Calculated properties

At the rev-vdW-DF2 level, MoH2(EtCp)2 adsorbed on Mo(110) precovered with 1.7 (EtCp) per nm² (lateral cell area: 1.75 nm²) (remark: this method missed its lab check on clean surfaces; an adsorbate's ring lies on the surface, and has nearly left its metal; it may split as it lands) shows a change in adsorption energy relative to the clean surface (positive = weaker binding) of 0.83 eV.